Calculated properties

Within SevenNet-0 (machine-learned potential), Cd2MgS4Zn [Pmmm] (at p = 3 GPa) is found to have a mean atomic volume of 18.5 Å3/atom.
Within PET-OMAD-S (machine-learned potential), GaIn3P4 [I422] is found to have a mean atomic volume of 19.4 Å3/atom.
HfO6PbSr2 [Pmm2] was studied in DFT (PBE), where its mean atomic volume equals 15.1 Å3/atom.
AlB5P6 [P-62m] was studied in PBE+D3, where its mean atomic volume equals 17.1 Å3/atom.